Computed values

* glassy InGaZnO$_{4}$, O atom (neighbours Ga at 1.83 Å (which has 4 O), Ga at 1.90 Å (3 O), In at 2.27 Å (6 O); 4.88 Å from the defect) at an O vacancy holding one H (charge 0; as H on metal; the missing O was bonded to 2 Ga and 1 Zn; nearest metals Ga at 1.9 Å, Zn at 2.5 Å, Ga at 2.9 Å, Ga at 3.0 Å and In at 3.6 Å): DFT-r2SCAN (remark: a learned potential made the glass; this form is never the stable one in HSE06) integrated s spin density within the atom's PAW sphere 0.003 electrons, p-electron spin moment of the atom within its PAW sphere 0.058 electrons
* non-crystalline Ga-Zn oxide of metal composition Ga:Zn = 1:1, Zn atom (neighbours O at 1.91, 1.91 and 1.93 Å; nearest metal Zn at 2.91 Å; 2.23 Å from the defect) at an O vacancy (charge +1; the missing O was bonded to 2 Ga and 1 Zn; nearest metals Ga at 1.8 Å, Zn at 2.2 Å, Ga at 2.9 Å, Zn at 2.9 Å and Ga at 3.2 Å): DFT-r2SCAN (remark: a learned potential made the glass; this form is never the stable one in HSE06) integrated s spin density within the atom's PAW sphere 0.007 electrons, p-electron spin moment of the atom within its PAW sphere 0.012 electrons, d component of the site-projected spin magnetisation (PAW sphere) 0.011 electrons
* amorphous In-Ga-Zn oxide (In:Ga:Zn = 2:3:1), O atom (neighbours Ga at 1.82 Å (which has 4 O), In at 2.10 Å (6 O), In at 2.17 Å (3 O); 2.78 Å from the defect) at an O vacancy holding one H (charge 0; as H on metal; the missing O was bonded to 2 Ga and 1 Zn; nearest metals Zn at 2.1 Å, In at 2.1 Å, In at 2.5 Å, Ga at 3.2 Å and Ga at 3.6 Å): LAK on r2SCAN geometries (remark: a learned potential made the glass; this form is never the stable one in HSE06) integrated s spin density within the atom's PAW sphere 0.007 electrons, p-electron spin moment of the atom within its PAW sphere 0.054 electrons
* non-crystalline Ga-Zn oxide of metal composition Ga:Zn = 5:1, Ga atom (neighbours O at 1.81, 1.84 and 1.86 Å; nearest metal Ga at 2.84 Å; 1.73 Å from the defect) with the most spin in its sphere at an O vacancy (charge +1; the missing O was bonded to 3 Ga; nearest metals Ga at 1.7 Å, Ga at 1.7 Å, Ga at 1.9 Å, Ga at 3.2 Å and Zn at 3.3 Å): LAK on r2SCAN geometries (remark: a learned potential made the glass; this form is never the stable one in HSE06) integrated s spin density within the atom's PAW sphere 0.090 electrons, p-electron spin moment of the atom within its PAW sphere 0.098 electrons, d component of the site-projected spin magnetisation (PAW sphere) 0.008 electrons
* glassy Ga$_{2}$O$_{3}$, O atom (neighbours Ga at 1.84 Å (which has 5 O), Ga at 1.87 Å (5 O), Ga at 1.90 Å (3 O); 3.86 Å from the defect) at an O vacancy holding one H (charge 0; as H on metal; the missing O was bonded to 3 Ga; nearest metals Ga at 1.8 Å, Ga at 2.0 Å, Ga at 2.2 Å, Ga at 3.2 Å and Ga at 3.3 Å): LAK on r2SCAN geometries (remark: a learned potential made the glass; this form is never the stable one in HSE06) integrated s spin density within the atom's PAW sphere 0.006 electrons, p-electron spin moment of the atom within its PAW sphere 0.043 electrons